{"formula": "ErMo(CN)8·4H2O", "sg": "P4/nmm", "xc": "r2SCAN+rVV10", "elastic stiffness C11 [GPa]": 74.5, "elastic stiffness C12 [GPa]": 14.0, "elastic stiffness C13 [GPa]": 30.7, "elastic stiffness C33 [GPa]": 42.5, "elastic stiffness C44 [GPa]": 26.0, "elastic stiffness C66 [GPa]": 7.2}
{"formula": "Cs2PtF6", "sg": "P-3m1", "xc": "r²SCAN", "elastic stiffness C11 [GPa]": 47.4, "elastic stiffness C12 [GPa]": 20.0, "elastic stiffness C13 [GPa]": 16.2, "elastic stiffness C33 [GPa]": 30.8, "elastic stiffness C44 [GPa]": 11.7, "elastic stiffness C14 [GPa]": -3.6}
{"formula": "CoSb2Sm", "sg": "P4/nmm", "xc": "r²SCAN", "elastic stiffness C11 [GPa]": 143, "elastic stiffness C12 [GPa]": 54.1, "elastic stiffness C13 [GPa]": 44.6, "elastic stiffness C33 [GPa]": 117, "elastic stiffness C44 [GPa]": 39.8, "elastic stiffness C66 [GPa]": 48.3}
{"formula": "Ba2NPZn", "sg": "P21/m", "xc": "r2SCAN+rVV10", "elastic stiffness C46 [GPa]": 0.2}
{"formula": "TlF (thallium monofluoride)", "sg": "Pbcm", "xc": "r2SCAN+rVV10", "elastic stiffness C44 [GPa]": 14.4, "elastic stiffness C55 [GPa]": 10.8, "elastic stiffness C66 [GPa]": 7.1}
{"formula": "Co2CrZn", "sg": "P4/mmm", "xc": "r²SCAN", "elastic stiffness C11 [GPa]": 218, "elastic stiffness C12 [GPa]": 81.1, "elastic stiffness C13 [GPa]": 129, "elastic stiffness C33 [GPa]": 169, "elastic stiffness C44 [GPa]": 142, "elastic stiffness C66 [GPa]": 121}
{"formula": "La5N6Sr", "sg": "C2/m", "xc": "r²SCAN", "elastic stiffness C44 [GPa]": 25.6, "elastic stiffness C55 [GPa]": 35.5, "elastic stiffness C66 [GPa]": 49.1, "elastic stiffness C15 [GPa]": 27.7, "elastic stiffness C25 [GPa]": -22.3, "elastic stiffness C35 [GPa]": 2.2}
{"formula": "NbO4Sn", "sg": "Cm", "xc": "r²SCAN", "elastic stiffness C44 [GPa]": 35.2, "elastic stiffness C55 [GPa]": 65.9, "elastic stiffness C66 [GPa]": 57.7, "elastic stiffness C15 [GPa]": -8.1, "elastic stiffness C25 [GPa]": -10.7, "elastic stiffness C35 [GPa]": -10.3}